First-principles data

PBE0-D3(BJ) gives gaseous Ir(iPr-amd)(chd) (chd: 1,3-cyclohexadiene, iPr-amd: N,N'-diisopropylacetamidinato) a shortest Ir-N distance (centre to ligand) of 2.070 Å, a longest Ir-N distance (centre to ligand) of 2.079 Å, a shortest Ir-C distance (centre to ligand) of 2.077 Å, a longest Ir-C distance (centre to ligand) of 2.123 Å, an intrinsic atomic orbital charge on the central Ir of 0.59 e and a Bader charge on the central Ir of 0.66 e.

PBE0-D3(BJ) gives gaseous Ir(Me-amd)(C2H4)2 (Me-amd: N,N'-dimethylacetamidinato) a shortest Ir-N distance (centre to ligand) of 2.064 Å, a longest Ir-N distance (centre to ligand) of 2.071 Å, a Ir-C distance (centre to ligand) of 2.095 Å, an intrinsic atomic orbital charge on the central Ir of 0.72 e and a Bader charge on the central Ir of 0.75 e.